Ge4Si2Ta3 (001) surface (C222), slab thickness = 13.3 Å by DFT (r2SCAN) (remark: doubtful: it includes the strain energy of another functional's geometry) => γ_surf 1.8 J/m^2
Al2C3Zr5 (R-3m) by PET-OMAD-S (machine-learned potential) => heat of formation -0.8 eV per atom
Sb4SeTe5 (P-1) by r2SCAN+D3(BJ) => lattice parameter a 4.235 Å, unit cell dimension b 7.329 Å, unit-cell edge length c 10.54 Å
ClI2Na3 (P-3m1), neutral missing Cl atom (V_Cl), 24-site supercell by DFT (PBE) (remark: doubtful: the moment doesn't fit the electron count, so bands are partly filled on this k-mesh) => calculated largest eigenvalue gap in the neighborhood of the Fermi level 2.180 eV, calculated energy gap between occupied and unoccupied states 0.000 eV
cristobalite-like BPO₄, zinc substitutional on boron, 12.5% Zn substitution by revPBE => M_tot per cell 0.999 μ_B, maximum local spin moment 0.120 μ_B
BST50 (R3m) by MACE-MPA-0 (machine-learned potential) (remark: doubtful: the cell and its end members may not have kept one structure) => ΔE_mix vs. R3m BaTiO3 and R3m SrTiO3 7.962 meV per atom
zirconium nitride (P63/mmc) by DFT (PBE) => lattice parameter a 3.193 Å, unit-cell edge length c 5.493 Å, ρ 7.207 g/cm³, average nearest-neighbor distance 2.299 Å, minimum atomic pair distance r_min 2.299 Å; vs measured: ZrN (Fm-3m): density = 7.32 g/cm³ (theoretical density)
AlGa (10-10) surface (R-3m), slab thickness = 10.1 Å by PBE+D3 (remark: doubtful) => density of electronic states g(E) within roughly 0.2 eV on either side of the Fermi level 0.348 states/eV per atom